LAK predicts that BeHgS₂ (R3m) (uniaxially strained by +1.2% along [0001]) has a calculated smallest direct gap of 1.230 eV.
PBEsol predicts that rock-salt calcium selenide (Fm-3m) (ε_biax = +2.4% in the (001) plane, all other strains zero) has a calculated smallest direct gap of 2.865 eV. In experiments on unstrained CaSe (NaCl structure, Fm-3m), the smallest direct gap is 4.9 eV (2 K, at X).
MS2 gives MgHgZnTe3 (P3m1) a calculated smallest direct gap of 0.746 eV.
GLLB-SC predicts that HfSiC₂ (P3m1) (at a pressure of 6 GPa) has a calculated smallest direct gap of 2.453 eV.